Q: What does r²SCAN give for antipolar orthorhombic (Pbca) ZrO2 doped with 3.12 cat.% Si (zero external stress, random alloy modelled by one Zr31SiO64 SQS) (remark: not checked against measurements)?
A: The energy difference from the polar Pca2_1 phase, E − E(Pca2_1) is 5.0 meV per formula unit.

Task: estimate the LDA result for monoclinic (P21/c) Hf0.5Zr0.5O2 with Si on 3.12% of the cation sites and uncompensated vacancies on 1.56% of the O sites (stress-free, one quasi-random Zr16Hf15SiO63 cell) (remark: not checked against measurements).
Answer: energy difference from the polar Pca2_1 phase, E − E(Pca2_1) -30.3 meV per formula unit

Q: What does LDA give for the antipolar Pbca polymorph of HfO2 co-substituted with yttrium (12.5% of metal sites) and silicon (6.25% of metal sites) and compensated by oxygen vacancies (3.12% of oxygen sites) (zero external stress, random alloy modelled by one Hf26Y4Si2O62 SQS) (remark: not checked against measurements; the polar phase is strongly distorted)?
A: The energy difference from the polar Pca2_1 phase, E − E(Pca2_1) is -5.4 meV per formula unit.

Task: estimate the HSE06 on r2SCAN+rVV10 geometries result for tetragonal (P42/nmc) HfO2 with Cd on 6.25% of the cation sites and compensating vacancies on 3.12% of the O sites (stress-free, one quasi-random Hf30Cd2O62 cell) (remark: the same calculation in r2SCAN+rVV10 missed its lab check; the tetragonal cell is distorted, and is tetragonal only on average).
Answer: energy difference from the polar Pca2_1 phase, E − E(Pca2_1) 2.2 meV per formula unit

Q: What does r2SCAN+rVV10 give for the antipolar Pbca polymorph of Hf0.5Zr0.5O2 co-substituted with aluminum (6.25% of metal sites) and germanium (3.12% of metal sites) and compensated by oxygen vacancies (1.56% of oxygen sites) (zero external stress, random alloy modelled by one Zr15Hf14Al2GeO63 SQS) (remark: not checked against measurements)?
A: The energy difference from the polar Pca2_1 phase, E − E(Pca2_1) is 12.2 meV per formula unit.

Q: What does LDA give for monoclinic (P21/c) Hf0.5Zr0.5O2 with Gd on 6.25% of the cation sites and compensating vacancies on 1.56% of the O sites (stress-free, one quasi-random Hf15Zr15Gd2O63 cell) (remark: not checked against measurements)?
A: The energy difference from the polar Pca2_1 phase, E − E(Pca2_1) is -29.6 meV per formula unit.

Q: What does r2SCAN+rVV10 give for Gd/Nb co-doped tetragonal ZrO2 (P42/nmc) with 12.5% Gd and 12.5% Nb on the cation sites (zero external stress, random alloy modelled by one Zr24Gd4Nb4O64 SQS) (remark: this method missed its lab check)?
A: The energy difference from the polar Pca2_1 phase, E − E(Pca2_1) is -31.5 meV per formula unit.

Task: estimate the GGA-PBEsol result for antipolar orthorhombic (Pbca) HfO2 with La on 3.12% of the cation sites, Sc on 3.12% of the cation sites and compensating vacancies on 1.56% of the O sites (stress-free, one quasi-random Hf30LaScO63 cell) (remark: not checked against measurements).
Answer: energy difference from the polar Pca2_1 phase, E − E(Pca2_1) -15.3 meV per formula unit

Task: estimate the HSE06 on r2SCAN+rVV10 geometries result for non-polar orthorhombic (Pbcn) HfO2 with Lu on 12.5% of the cation sites and Ta on 12.5% of the cation sites (stress-free, one quasi-random Hf24Lu4Ta4O64 cell) (remark: not checked against measurements).
Answer: energy difference from the polar Pca2_1 phase, E − E(Pca2_1) -23.5 meV per formula unit

Task: estimate the r2SCAN+rVV10 result for tetragonal (P42/nmc) ZrO2 with Sb on 12.5% of the cation sites and compensating vacancies on 3.12% of the O sites (stress-free, one quasi-random Zr28Sb4O62 cell) (remark: this method missed its lab check; the tetragonal cell is distorted, and is tetragonal only on average).
Answer: energy difference from the polar Pca2_1 phase, E − E(Pca2_1) -26.9 meV per formula unit

Q: What does r²SCAN give for the antipolar Pbca phase of ZrO2 with Fe substituted on 6.25% of the cation sites and 1.56% of the O sites vacant for charge compensation (zero external stress, random alloy modelled by one Zr30Fe2O63 SQS) (remark: not checked against measurements)?
A: The energy difference from the polar Pca2_1 phase, E − E(Pca2_1) is -1.7 meV per formula unit.

Q: What does r2SCAN+rVV10 give for non-polar orthorhombic (Pbcn) Hf0.5Zr0.5O2 with S on 3.12% of the anion sites (stress-free, one quasi-random Hf16Zr16O62S2 cell) (remark: not checked against measurements)?
A: The energy difference from the polar Pca2_1 phase, E − E(Pca2_1) is 52.6 meV per formula unit.

Q: What does HSE06 on r2SCAN+rVV10 geometries give for the P21/c monoclinic phase of HfO2 with Te dopants occupying 3.12% of cation sites (zero external stress, random alloy modelled by one Hf31TeO64 SQS) (remark: not checked against measurements)?
A: The energy difference from the polar Pca2_1 phase, E − E(Pca2_1) is -72.5 meV per formula unit.

Task: estimate the GGA-PBEsol result for the antipolar Pbca phase of ZrO2 with Lu substituted on 6.25% of the cation sites and 1.56% of the O sites vacant for charge compensation (zero external stress, random alloy modelled by one Zr30Lu2O63 SQS) (remark: not checked against measurements).
Answer: energy difference from the polar Pca2_1 phase, E − E(Pca2_1) -7.4 meV per formula unit

Q: What does r2SCAN+rVV10 give for aluminum-doped ZrO2, monoclinic P21/c polymorph, 6.25% cation-site substitution, 1.56% of O sites vacant as compensation (zero external stress, random alloy modelled by one Zr30Al2O63 SQS) (remark: not checked against measurements)?
A: The energy difference from the polar Pca2_1 phase, E − E(Pca2_1) is -27.0 meV per formula unit.

Q: What does r2SCAN+rVV10 give for (Al, F)-codoped HfO2 in the antipolar Pbca structure (3.12% cation and 1.56% anion substitution, respectively) (zero external stress, random alloy modelled by one Hf31AlO63F SQS) (remark: not checked against measurements)?
A: The energy difference from the polar Pca2_1 phase, E − E(Pca2_1) is -10.0 meV per formula unit.

Q: What does LDA give for O-deficient, N-doped tetragonal HfO2 (P42/nmc) with 9.38% N on anion sites and 4.69% compensating vacancies on O sites (no applied stress or strain, modeled with a Hf32O55N6 cell) (remark: the same calculation in r2SCAN+rVV10 missed its lab check)?
A: The energy difference from the polar Pca2_1 phase, E − E(Pca2_1) is -24.4 meV per formula unit.

Task: estimate the r²SCAN result for P42/nmc tetragonal HfO2 containing 75% zirconium on the metal sites (zero external stress, random alloy modelled by one Zr24Hf8O64 SQS) (remark: the same calculation in r2SCAN+rVV10 missed its lab check).
Answer: energy difference from the polar Pca2_1 phase, E − E(Pca2_1) 43.3 meV per formula unit

Q: What does HSE06 on r2SCAN+rVV10 geometries give for tetragonal (P42/nmc) ZrO2 with B on 6.25% of the cation sites and compensating vacancies on 1.56% of the O sites (stress-free, one quasi-random Zr30B2O63 cell) (remark: the same calculation in r2SCAN+rVV10 missed its lab check; the tetragonal cell is distorted, and is tetragonal only on average)?
A: The energy difference from the polar Pca2_1 phase, E − E(Pca2_1) is -23.9 meV per formula unit.

Q: What does HSE06 on r2SCAN+rVV10 geometries give for charge-compensated La-doped tetragonal HfO2 (P42/nmc) with La on 6.25% of cation sites and vacancies on 1.56% of O sites (zero external stress, random alloy modelled by one Hf30La2O63 SQS) (remark: the same calculation in r2SCAN+rVV10 missed its lab check; the tetragonal cell is distorted, and is tetragonal only on average)?
A: The energy difference from the polar Pca2_1 phase, E − E(Pca2_1) is 27.6 meV per formula unit.

Task: estimate the r²SCAN result for antipolar orthorhombic (Pbca) HfO2 with Yb on 18.8% of the cation sites and compensating vacancies on 4.69% of the O sites (stress-free, one quasi-random Hf26Yb6O61 cell) (remark: not checked against measurements; the polar phase is strongly distorted; a more distorted form of the stress-free polar phase is lower; the antipolar phase is strongly distorted).
Answer: energy difference from the polar Pca2_1 phase, E − E(Pca2_1) -28.9 meV per formula unit

Task: estimate the GGA-PBEsol result for tetragonal (P42/nmc) Hf0.5Zr0.5O2 with Fe on 6.25% of the cation sites and compensating vacancies on 1.56% of the O sites (stress-free, one quasi-random Hf15Zr15Fe2O63 cell) (remark: the same calculation in r2SCAN+rVV10 missed its lab check).
Answer: energy difference from the polar Pca2_1 phase, E − E(Pca2_1) 25.3 meV per formula unit

Q: What does r²SCAN give for erbium-doped HfO2, monoclinic P21/c polymorph, 6.25% cation-site substitution, 1.56% of O sites vacant as compensation (zero external stress, random alloy modelled by one Hf30Er2O63 SQS) (remark: not checked against measurements)?
A: The energy difference from the polar Pca2_1 phase, E − E(Pca2_1) is -53.2 meV per formula unit.

Q: What does GGA-PBEsol give for co-substituted orthorhombic HfO2 (space group Pbcn, No. 60) with cation-site occupancies of 12.5% Al and 6.25% Ti and 3.12% of the O sublattice unoccupied to balance the charge (zero external stress, random alloy modelled by one Hf26Al4Ti2O62 SQS) (remark: not checked against measurements; the polar phase is strongly distorted)?
A: The energy difference from the polar Pca2_1 phase, E − E(Pca2_1) is 12.5 meV per formula unit.